We ran HSE06 on r²SCAN geometries on a Ga atom (bonded to 4 O; 3.80 Å from the defect) (the higher in coupling of 2 such) at interstitial H (charge +1; as a hydroxyl; nearest metals Ga at 2.4 Å, Ga at 2.4 Å, Ga at 2.5 Å, Ga at 2.5 Å and Ga at 2.6 Å) in amorphous form of Ga₂O₃ (remark: such values missed their lab check; a learned potential made the glass) and found that its quadrupole coupling C_Q of ⁷¹Ga is 17.8 MHz.